Formula  Case  Method  Remark  Result
clean (111) surface of aluminum  Co atom (in C5H5Co; bonded to 5 C, and to 4 Al of the surface) of the adsorbed product of the step Co(C5H5)(CO)* → Co(C5H5)* + CO* (earlier: CoCp(CO)2 dissociates at its bond to CO), coverage = 0.91/nm2  PBEsol ΔSCF on r2SCAN+rVV10 geometries  not checked against measurements; the product may have lower forms; less sure for a transition metal in a compound  core-level Co 2p3/2 binding-energy shift (relative to Co bonded to 7 C in gaseous CoCp(CO)2, after adding the adsorbate-free surface's work function) -3.77 eV
clean (0001) surface of cobalt  surface Co atom (bonded to H and 9 Co, and to B of the adsorbate; 0.1 Å above the adsorbate-free surface's top heavy atom; one of 2 alike) beside the adsorbed product of the step BH3 → BH2* + H*, coverage = 1.19/nm2  r2SCAN ΔSCF on r2SCAN+rVV10 geometries  its lab check passed, but had no case like this; the product may have lower forms; about the mean of a spin-split line  ΔEB(Co 2p3/2) relative to the substrate line -0.05 eV; initial-state contribution to the Co 2p3/2 core-level shift relative to the substrate peak -0.09 eV; final-state relaxation term in BE(Co 2p3/2) − BE(substrate Co 2p3/2) 0.04 eV
clean (111) surface of iridium  Co atom (in C11H10Co2O5; bonded to 5 C and Co) of the adsorbed product of the step CCTBA → CO* + C11H10Co2O5* (CCTBA dissociates at its Co-C bond), coverage = 0.98/nm2  RPBE ΔSCF on r2SCAN+rVV10 geometries  not checked against measurements; the product may have lower forms; a charge-transfer final state, so the main line may lie higher; less sure for a transition metal in a compound  core-level Co 2p3/2 binding-energy shift (relative to Co bonded to 5 C and Co in gaseous CCTBA, after adding the adsorbate-free surface's work function) -1.68 eV
bare Cu(110)  Co atom (in C6H5CoO; bonded to 6 C, and to 4 Cu of the surface) of the adsorbed product of the step CoCp(CO)2 → Co(C5H5)(CO)* + CO*, coverage 0.93 per nm²  RPBE ΔSCF on r2SCAN+rVV10 geometries  not checked against measurements; the product may have lower forms; less sure for a transition metal in a compound  core-level Co 2p3/2 binding-energy shift (relative to Co bonded to 7 C in gaseous CoCp(CO)2, after adding the adsorbate-free surface's work function) -3.62 eV
clean (111) surface of palladium  Co atom (in C6H5CoO; bonded to 6 C, and to 2 Pd of the surface) of the adsorbed product of the step CoCp(CO)2 → Co(C5H5)(CO)* + CO*, coverage = 0.95/nm2  r2SCAN ΔSCF on r2SCAN+rVV10 geometries  not checked against measurements; may be in another magnetic state; the product may have lower forms; less sure for a transition metal in a compound  core-level Co 2p3/2 binding-energy shift (relative to Co bonded to 7 C in gaseous CoCp(CO)2, after adding the adsorbate-free surface's work function) -2.67 eV; initial-state part of the Co 2p3/2 shift (relative to Co bonded to 7 C in gaseous CoCp(CO)2, after adding the adsorbate-free surface's work function) 0.72 eV; final-state (screening) part of the Co 2p3/2 shift (relative to Co bonded to 7 C in gaseous CoCp(CO)2, after adding the adsorbate-free surface's work function) -3.39 eV
Si-terminated bare CoSi2(111) surface (outermost trilayer Si-Co-Si)  surface Co atom (bonded to 7 Si, and to Ga of the adsorbate; 0.6 Å below the adsorbate-free surface's top heavy atom) beside reacted GaCl3 (split into Cl2Ga (on Co and Si) and Cl (on Co and Si)), coverage = 0.91/nm2  RPBE ΔSCF on r2SCAN+rVV10 geometries  its lab check passed, but had no case like this; other products may be lower  ΔEB(Co 2p3/2) relative to the substrate line -0.06 eV
dried amorphous SiO2 surface with strained, exposed Si and a free OH density of 1.4 nm⁻²  Co atom (bonded to 7 C, and to Si of the surface) of intact adsorbed CoCp(CO)2, coverage = 0.69/nm2  PBEsol ΔSCF on r2SCAN+rVV10 geometries  not checked against measurements; one small patch, and a learned potential made the glass; the surface is metastable, as it has a lower form; at best metastable, as a reacted form is lower; less sure for a transition metal in a compound  Co 2p3/2 chemical shift referenced to Co bonded to 7 C in gaseous cyclopentadienylcobalt dicarbonyl 1.04 eV
clean (111) surface of platinum  Co atom (in C6H5CoO; bonded to 6 C, and to 2 Pt of the surface) of the adsorbed product of the step CoCp(CO)2 → Co(C5H5)(CO)* + CO*, coverage = 0.94/nm2  PBEsol ΔSCF on r2SCAN+rVV10 geometries  not checked against measurements; not fully relaxed in its magnetic state; the product may have lower forms; less sure for a transition metal in a compound  core-level Co 2p3/2 binding-energy shift (relative to Co bonded to 7 C in gaseous CoCp(CO)2, after adding the adsorbate-free surface's work function) -1.95 eV